First-principles data

Ba2HfZrN4 [P4mm]
functional: r2SCAN shifted to the HSE06 gap
computed absorption threshold measured from the band-gap energy: 0.01 eV
direct absorption onset at α = 10 μm⁻¹: 2.96 eV
direct contribution to the absorption coefficient at 589 nm: 0.00 per μm
ideal solar cell efficiency η (thickness L = 0.5 μm, direct absorption): 18.3 %